Task: estimate the LAK ΔSCF on r²SCAN geometries result for a Zn atom (neighbours O at 1.86 and 1.99 Å; H at 1.63 and 1.87 Å; nearest metal Zn at 2.84 Å; 1.63 Å from the defect) at an O vacancy holding two H (charge 0; as two H on metals; the missing O was bonded to 2 Ga and 1 Zn; nearest metals Zn at 1.7 Å, Ga at 2.0 Å, Ga at 2.7 Å, Zn at 2.8 Å and Zn at 3.5 Å) in low-density amorphous InGaZnO4 (5.24 g/cm³) (remark: not checked against measurements; a learned potential made the glass; includes a lasting rearrangement of the glass).
Answer: zinc 2p core-level binding energy minus its mean value in the film without defects 0.63 eV

Q: What does ωB97M-V without VV10//ωB97X-D3(BJ) give for gaseous GeEt3Cl (name: chlorotriethylgermane)?
A: The μ is 2.81 D.

Task: estimate the r²SCAN-D4//ωB97X-D3(BJ) result for dissociative electron ionisation of an isolated CCl2BrI molecule giving neutral CCl2Br, I⁺ and 2 outgoing electrons.
Answer: thermodynamic threshold (T = 0 K) 11.80 eV

Task: estimate the hybrid DFT (HSE06) result for polar orthorhombic ZrO2 containing Ge on 6.25% of cation sites and uncompensated V_O on 1.56% of O sites (stress-free, one quasi-random Zr30Ge2O63 cell) (remark: not checked against measurements).
Answer: a-axis lattice parameter 5.288 Å, b-axis length 5.045 Å and c 5.088 Å